ScSb3S6 (space group Pmn21, #31) by r²SCAN+rVV10 -> cell volume per atom 23 Å³ per atom